acetylacetone (enol) adsorbed on α-cristobalite SiO2(101) with 2.4 OSiMe3 and 2.4 OH per nm², intact molecule, surface coverage 0.61 nm^-2 | ωB97M-V//r2SCAN+rVV10 (remark: not checked against measurements; distant slab atoms move, so it may depend on the cell's size; one of several forms of this termination; at best metastable, as a reacted form is lower in r2SCAN+rVV10) | E_ads (negative for stable adsorption): -0.81 eV
HfCp2Cl2 adsorbed on amorphous Si3N4 with 4.3 NH2 and 4.3 NH per nm², coverage 0.86 per nm², intact | ωB97M-V//r2SCAN+rVV10 (remark: not checked against measurements; one small patch, and a learned potential made the glass; the surface is metastable, as it has a lower form) | E_ads (negative for stable adsorption): -1.07 eV
HCOOH adsorbed on Ru(10-15) precovered with 0.6 cymene per nm², 1.69 nm² cell, cymene: p-cymene | r2SCAN+rVV10//rev-vdW-DF2 (remark: the same calculation in rev-vdW-DF2 missed its lab check on clean surfaces; an adsorbed state may be short-lived; the search may have missed a lower arrangement of the layer) | adsorption energy (negative values indicate binding): -1.66 eV
GaMe3 adsorbed on Si(111), with one H on each top Si atom, intact molecule, surface coverage 0.87 nm^-2 | RPBE-D3//r2SCAN+rVV10 (remark: not checked against measurements) | E_ads (negative for stable adsorption): -0.36 eV
1,4-di-tert-butyl-1,4-diazabutadiene adsorbed on hydroxylated α-Al2O3(0001), with 15.3 bridging OH per nm², coverage 0.73 per nm², intact | ωB97M-V//r2SCAN+rVV10 (remark: not checked against measurements) | E_ads (negative for stable adsorption): -1.01 eV
SiMe3Cl adsorbed on hydroxylated monoclinic HfO2(-111), with 2.3 terminal OH and 2.3 bridging OH per nm², intact molecule, surface coverage 0.76 nm^-2 | RPBE-D3//r2SCAN+rVV10 (remark: not checked against measurements; at best metastable, as a reacted form is lower in r2SCAN+rVV10) | E_ads (negative for stable adsorption): -0.70 eV
Zn(C₂H₅)₂ adsorbed on Mo(110) with an F precoverage of 10.7 nm⁻², slab area 1.12 × 10⁻¹⁴ cm² per cell | rev-vdW-DF2 (remark: this method missed its lab check on clean surfaces; the layer rearranges into a higher form than its reference, and a lower one may exist; an adsorbed state may be short-lived; the layer has a lower arrangement that the search missed) | adsorption energy (negative values indicate binding): -1.43 eV
SiCl4 adsorbed on Co(0001) | r2SCAN+rVV10//rev-vdW-DF2 (remark: the same calculation in rev-vdW-DF2 missed its lab check) | adsorption energy (negative values indicate binding): -0.54 eV | formation energy referenced to gas-phase HCl, SiH₄ and H₂: -3.87 eV
CHF₃ adsorbed on TiN(111) terminated by a complete O layer on the sites of the next N layer, intact molecule, surface coverage 1.08 nm^-2 | vdW-DF2 (remark: not checked against measurements; an idealized termination) | E_ads (negative for stable adsorption): -0.21 eV
TiF4 adsorbed on bare monoclinic ZrO2(-111), coverage 0.75 per nm², intact | rev-vdW-DF2//r2SCAN+rVV10 (remark: not checked against measurements) | E_ads (negative for stable adsorption): -2.35 eV
pyridine adsorbed on amorphous InGaZnO4 with 6.9 OH per nm², coverage 0.86 per nm², intact | RPBE-D3//r2SCAN+rVV10 (remark: not checked against measurements; one small patch, and a learned potential made the glass; the surface is metastable, as it has a lower form; a bond of the surface opens) | E_ads (negative for stable adsorption): -1.04 eV
CF2 adsorbed on Si0.5Ge0.5(100), with OH on each dimer's Si and H on its Ge, on alternate sides of the row, coverage 0.82 per nm², intact | ωB97M-V//r2SCAN+rVV10 (remark: not checked against measurements; one random arrangement of the alloy; at best metastable, as a reacted form is lower in r2SCAN+rVV10) | E_ads (negative for stable adsorption): 0.22 eV
HCl adsorbed on GaN(0001), with three Cl for every four top Ga atoms, coverage 0.95 per nm², intact | HSE06-D3//r2SCAN+rVV10 (remark: not checked against measurements; the slab has an unscreened polarization field) | E_ads (negative for stable adsorption): -0.22 eV
TiCl4 adsorbed on fluorinated bixbyite Y2O3(111), with 9.3 F per nm², coverage 0.52 per nm², intact | rev-vdW-DF2//r2SCAN+rVV10 (remark: not checked against measurements; one of several forms of this termination) | E_ads (negative for stable adsorption): -1.96 eV
AlH₃ adsorbed on the W(110) surface | rev-vdW-DF2 (remark: this method missed its lab check) | adsorption energy (negative values indicate binding): -3.49 eV | formation energy relative to Al(s) and H₂(g): -2.11 eV
Si₃H₈ on the CH₂CHCH₂-modified CoSi₂(111) slab (silicon termination, initial CH₂CHCH₂ surface density 6.3 per nm²), slab area 1.12 × 10⁻¹⁴ cm² per cell | r2SCAN+rVV10//rev-vdW-DF2 (remark: the same calculation in rev-vdW-DF2 missed its lab check on clean surfaces; the surface itself rearranges; the search may have missed a lower arrangement of the layer) | adsorption energy (negative values indicate binding): -0.44 eV | adsorption energy penalty vs. the clean surface (positive = weaker binding): 0.06 eV
Cl₂ at the H-terminated 4H-SiC(0001) surface, one H atom per topmost Si, intact molecule, surface coverage 1.02 nm^-2 | r2SCAN+rVV10 (remark: not checked against measurements) | E_ads (negative for stable adsorption): -0.17 eV
Pt(PF₃)₄ on the Si-terminated PtSi(011) surface (axes b < a < c) | rev-vdW-DF2 (remark: this method missed its lab check) | adsorption energy (negative values indicate binding): -0.52 eV | formation energy relative to Pt(s), HF(g), PH₃(g) and H₂(g): -7.78 eV
HF adsorbed on fluorinated hexagonal La2O3(0001), with 15.0 F per nm², intact molecule, surface coverage 0.83 nm^-2 | r2SCAN+rVV10 (remark: not checked against measurements; one of several forms of this termination; the surface is metastable, as it has a lower form) | E_ads (negative for stable adsorption): -0.67 eV